Simulation summary

Formula, Symmetry, Case, Functional, Remark, Result
zinc-blende GaSb, F-43m, "Zn on Ga's site next to interstitial H, in its lowest form at each charge", HSE06, not checked against measurements, "P_min (q = 0), lowest principal value of the elastic dipole tensor P_ij (P > 0 for expansion) 3.6 eV; median of the three elastic dipole tensor eigenvalues for the defect with charge 0 (positive when the crystal tends to expand) 3.6 eV; maximum eigenvalue of the elastic dipole tensor P_ij for q = 0 (positive = expansive) 4.8 eV"
alpha-quartz SiO2, P3221, "Mg on Si's site next to S on O's site, in its lowest form at each charge", r2SCAN, the supercell may bias an open shell's anisotropy; not checked against measurements, "lowest principal value of the defect elastic dipole, q = -1, Fermi energy at the valence-band maximum (expansion positive) 1.8 eV; median eigenvalue of P_ij for q = -1 and E_F = E_v (positive = lattice expansion) 2.7 eV; highest elastic dipole principal value for the defect with charge -1, Fermi level at the top of the valence band (expansion positive) 13.2 eV"
3C-SiC, F-43m, "vanadium (V, which isn't a vacancy) on Si's site, in its lowest form at each charge", DD-r²SCAN, not checked against measurements, "P_min (q = 0), lowest principal value of the elastic dipole tensor P_ij (P > 0 for expansion) 4.8 eV; median of the three elastic dipole tensor eigenvalues for the defect with charge 0 (positive when the crystal tends to expand) 4.8 eV; maximum eigenvalue of the elastic dipole tensor P_ij for q = 0 (positive = expansive) 7.3 eV"
cubic Y2O3, Ia-3, "interstitial In, in the lowest form on its migration path", HSE06, not checked against measurements, "lowest principal value of the defect elastic dipole, q = +3, Fermi energy at the valence-band maximum (expansion positive) 9.9 eV; median eigenvalue of P_ij for q = +3 and E_F = E_v (positive = lattice expansion) 9.9 eV; highest elastic dipole principal value for the defect with charge +3, Fermi level at the top of the valence band (expansion positive) 12.3 eV"
silicon, -, "Sb_{Si}–Se_{Si} pair, lowest-energy configuration for each charge state", HSE06, the pair may not be bound, "lowest principal value of the defect elastic dipole, q = +2, Fermi energy at the valence-band maximum (expansion positive) 8.6 eV; median eigenvalue of P_ij for q = +2 and E_F = E_v (positive = lattice expansion) 8.6 eV; highest elastic dipole principal value for the defect with charge +2, Fermi level at the top of the valence band (expansion positive) 15.8 eV"
α-Al2O3, R-3c, "C on Al's site next to Ge on Al's site, in its lowest form at each charge", HSE06, not checked against measurements, "P_min (q = 0), lowest principal value of the elastic dipole tensor P_ij (P > 0 for expansion) 0.0 eV; median of the three elastic dipole tensor eigenvalues for the defect with charge 0 (positive when the crystal tends to expand) 0.0 eV; maximum eigenvalue of the elastic dipole tensor P_ij for q = 0 (positive = expansive) 6.1 eV"
beta-Si3N4, P63/m, "Mg on Si's site next to interstitial H, in its lowest form at each charge", HSE06, not checked against measurements, "lowest principal value of the defect elastic dipole, q = -1, Fermi energy at the valence-band maximum (expansion positive) 12.3 eV; median eigenvalue of P_ij for q = -1 and E_F = E_v (positive = lattice expansion) 19.1 eV; highest elastic dipole principal value for the defect with charge -1, Fermi level at the top of the valence band (expansion positive) 21.2 eV"
wurtzite GaN, P63mc, "B on Ga's site next to Cd on Ga's site, in its lowest form at each charge", DD-r²SCAN, not checked against measurements, "P_min (q = 0), lowest principal value of the elastic dipole tensor P_ij (P > 0 for expansion) -7.8 eV; median of the three elastic dipole tensor eigenvalues for the defect with charge 0 (positive when the crystal tends to expand) -4.9 eV; maximum eigenvalue of the elastic dipole tensor P_ij for q = 0 (positive = expansive) -3.1 eV"